[r²SCAN] Ga5Mo (R-3c): zz component of the Mo electric-field-gradient tensor in its principal axis system = -4.42 ×10²¹ V/m², EFG asymmetry parameter η at the Mo site = 0.00, Mo quadrupolar coupling magnitude = 2.35 MHz, highest zero-field quadrupole resonance frequency of the Mo nuclei = 0.705 MHz
[r2SCAN+rVV10] K2ZnCl4 (Pna21): zz component of the Zn electric-field-gradient tensor in its principal axis system = -1.50 ×10²¹ V/m², EFG asymmetry parameter η at the Zn site = 0.57, Zn quadrupolar coupling magnitude = 4.42 MHz, highest zero-field quadrupole resonance frequency of the Zn nuclei = 1.26 MHz
[r²SCAN] La2PdPtAu (P21/m): zz component of the Pd electric-field-gradient tensor in its principal axis system = 5.71 ×10²¹ V/m², EFG asymmetry parameter η at the Pd site = 0.60, Pd quadrupolar coupling magnitude = 91.1 MHz, highest zero-field quadrupole resonance frequency of the Pd nuclei = 25.7 MHz
[r²SCAN] AgSrZn2 (Pmn21): zz component of the Sr electric-field-gradient tensor in its principal axis system = -1.96 ×10²¹ V/m², EFG asymmetry parameter η at the Sr site = 0.65, Sr quadrupolar coupling magnitude = 14.5 MHz, highest zero-field quadrupole resonance frequency of the Sr nuclei = 2.33 MHz, zz component of the Ag electric-field-gradient tensor in its principal axis system = 9.45 ×10²¹ V/m², EFG asymmetry parameter η at the Ag site = 0.48
[r2SCAN+rVV10] S4SnY2 (C2/m): zz component of the Y electric-field-gradient tensor in its principal axis system = 3.15 ×10²¹ V/m², EFG asymmetry parameter η at the Y site = 0.51, zz component of the Sn electric-field-gradient tensor in its principal axis system = -4.74 ×10²¹ V/m², EFG asymmetry parameter η at the Sn site = 0.04
[r²SCAN] AgMg2Nb2O8 (P-1): zz component of the Ag electric-field-gradient tensor in its principal axis system = -11.8 ×10²¹ V/m², EFG asymmetry parameter η at the Ag site = 0.14
[r²SCAN] LaMnGa4 (Pmma): zz component of the La electric-field-gradient tensor in its principal axis system = 2.00 ×10²¹ V/m², EFG asymmetry parameter η at the La site = 0.80, La quadrupolar coupling magnitude = 9.98 MHz, highest zero-field quadrupole resonance frequency of the La nuclei = 1.99 MHz, zz component of the Mn electric-field-gradient tensor in its principal axis system = 1.79 ×10²¹ V/m², EFG asymmetry parameter η at the Mn site = 0.96
[r2SCAN+U] AlLa2MnO6 (P4/mmm): zz component of the La electric-field-gradient tensor in its principal axis system = 0.34 ×10²¹ V/m², EFG asymmetry parameter η at the La site = 0.00, La quadrupolar coupling magnitude = 1.70 MHz, highest zero-field quadrupole resonance frequency of the La nuclei = 0.364 MHz, zz component of the Al electric-field-gradient tensor in its principal axis system = -1.27 ×10²¹ V/m², EFG asymmetry parameter η at the Al site = 0.00
[r²SCAN] AuLiO8Yb4 (Cmmm): zz component of the Li electric-field-gradient tensor in its principal axis system = 0.34 ×10²¹ V/m², EFG asymmetry parameter η at the Li site = 0.00, Li quadrupolar coupling magnitude = 0.326 MHz, highest zero-field quadrupole resonance frequency of the Li nuclei = 0.163 MHz
[r²SCAN] CePtZn (Pnma): zz component of the Zn electric-field-gradient tensor in its principal axis system = -2.54 ×10²¹ V/m², EFG asymmetry parameter η at the Zn site = 1, Zn quadrupolar coupling magnitude = 7.48 MHz, highest zero-field quadrupole resonance frequency of the Zn nuclei = 1.98 MHz
[r²SCAN] K3O8PaV2 (C2/m): zz component of the V electric-field-gradient tensor in its principal axis system = 5.66 ×10²¹ V/m², EFG asymmetry parameter η at the V site = 0.20, V quadrupolar coupling magnitude = 7.12 MHz, highest zero-field quadrupole resonance frequency of the V nuclei = 1.52 MHz
[r²SCAN] Al8Ni6Zn (R-3): zz component of the Ni electric-field-gradient tensor in its principal axis system = 0.92 ×10²¹ V/m², EFG asymmetry parameter η at the Ni site = 0.19, Ni quadrupolar coupling magnitude = 3.60 MHz, highest zero-field quadrupole resonance frequency of the Ni nuclei = 1.81 MHz, zz component of the Zn electric-field-gradient tensor in its principal axis system = 8.50 ×10²¹ V/m², EFG asymmetry parameter η at the Zn site = 0.00
[r²SCAN] LaPuN2I (P21/m): zz component of the La electric-field-gradient tensor in its principal axis system = 11.4 ×10²¹ V/m², EFG asymmetry parameter η at the La site = 0.35, La quadrupolar coupling magnitude = 56.7 MHz, highest zero-field quadrupole resonance frequency of the La nuclei = 12.0 MHz, zz component of the I electric-field-gradient tensor in its principal axis system = -8.35 ×10²¹ V/m², EFG asymmetry parameter η at the I site = 0.21
[r²SCAN] CoGe2Y3 (Pnma): zz component of the Co electric-field-gradient tensor in its principal axis system = 9.13 ×10²¹ V/m², EFG asymmetry parameter η at the Co site = 0.04, Co quadrupolar coupling magnitude = 92.7 MHz, highest zero-field quadrupole resonance frequency of the Co nuclei = 19.9 MHz
[r²SCAN] Cu4ScTi (P4/mmm): zz component of the Sc electric-field-gradient tensor in its principal axis system = 0.62 ×10²¹ V/m², EFG asymmetry parameter η at the Sc site = 0.00, Sc quadrupolar coupling magnitude = 3.30 MHz, highest zero-field quadrupole resonance frequency of the Sc nuclei = 0.708 MHz, zz component of the Ti electric-field-gradient tensor in its principal axis system = 1.71 ×10²¹ V/m², EFG asymmetry parameter η at the Ti site = 0.00
[r²SCAN] Gd2MgO2Se2 (P42/nmc): zz component of the Gd electric-field-gradient tensor in its principal axis system = 13.8 ×10²¹ V/m², EFG asymmetry parameter η at the Gd site = 0.04, Gd quadrupolar coupling magnitude = 425 MHz, highest zero-field quadrupole resonance frequency of the Gd nuclei = 212 MHz, zz component of the Mg electric-field-gradient tensor in its principal axis system = -0.65 ×10²¹ V/m², EFG asymmetry parameter η at the Mg site = 0.00
[r²SCAN] GaZnZr (P63/mmc): zz component of the Zr electric-field-gradient tensor in its principal axis system = -9.73 ×10²¹ V/m², EFG asymmetry parameter η at the Zr site = 0.00, Zr quadrupolar coupling magnitude = 41.4 MHz, highest zero-field quadrupole resonance frequency of the Zr nuclei = 12.4 MHz, zz component of the Zn electric-field-gradient tensor in its principal axis system = 3.44 ×10²¹ V/m², EFG asymmetry parameter η at the Zn site = 0.00
[r2SCAN+rVV10] C10H18I2O4Sn (C2/c): zz component of the Sn electric-field-gradient tensor in its principal axis system = -48.4 ×10²¹ V/m², EFG asymmetry parameter η at the Sn site = 0.03, zz component of the I electric-field-gradient tensor in its principal axis system = 45.0 ×10²¹ V/m², EFG asymmetry parameter η at the I site = 0.12, I quadrupolar coupling magnitude = 748 MHz, highest zero-field quadrupole resonance frequency of the I nuclei = 224 MHz
[r2SCAN+U+rVV10] C2H12F4N2O2V (P21): zz component of the V electric-field-gradient tensor in its principal axis system = 5.46 ×10²¹ V/m², EFG asymmetry parameter η at the V site = 0.10, V quadrupolar coupling magnitude = 6.87 MHz, highest zero-field quadrupole resonance frequency of the V nuclei = 1.47 MHz
[r2SCAN+rVV10] TiTaTe4 (P2/m): zz component of the Ti electric-field-gradient tensor in its principal axis system = -3.61 ×10²¹ V/m², EFG asymmetry parameter η at the Ti site = 0.13, Ti quadrupolar coupling magnitude = 21.5 MHz, highest zero-field quadrupole resonance frequency of the Ti nuclei = 4.61 MHz, zz component of the Ta electric-field-gradient tensor in its principal axis system = -18.1 ×10²¹ V/m², EFG asymmetry parameter η at the Ta site = 0.18
[r²SCAN] BeO6PbSi2 (C2/c): zz component of the Pb electric-field-gradient tensor in its principal axis system = 34.7 ×10²¹ V/m², EFG asymmetry parameter η at the Pb site = 0.16, zz component of the Be electric-field-gradient tensor in its principal axis system = -0.177 ×10²¹ V/m², EFG asymmetry parameter η at the Be site = 0.08, Be quadrupolar coupling magnitude = 0.227 MHz, highest zero-field quadrupole resonance frequency of the Be nuclei = 0.114 MHz
[r²SCAN] CeCuSn (P63/mmc): zz component of the Cu electric-field-gradient tensor in its principal axis system = 6.13 ×10²¹ V/m², EFG asymmetry parameter η at the Cu site = 0.00, Cu quadrupolar coupling magnitude = 32.6 MHz, highest zero-field quadrupole resonance frequency of the Cu nuclei = 16.3 MHz, zz component of the Sn electric-field-gradient tensor in its principal axis system = -2.50 ×10²¹ V/m², EFG asymmetry parameter η at the Sn site = 0.00
[r²SCAN] IrLi6O6Tl (R-3m): zz component of the O electric-field-gradient tensor in its principal axis system = 8.94 ×10²¹ V/m², EFG asymmetry parameter η at the O site = 0.52, O quadrupolar coupling magnitude = 5.53 MHz, highest zero-field quadrupole resonance frequency of the O nuclei = 1.58 MHz
[r²SCAN] AsLaNZn (P63mc): zz component of the La electric-field-gradient tensor in its principal axis system = 17.8 ×10²¹ V/m², EFG asymmetry parameter η at the La site = 0.00, La quadrupolar coupling magnitude = 88.7 MHz, highest zero-field quadrupole resonance frequency of the La nuclei = 19.0 MHz, zz component of the Zn electric-field-gradient tensor in its principal axis system = -6.80 ×10²¹ V/m², EFG asymmetry parameter η at the Zn site = 0.00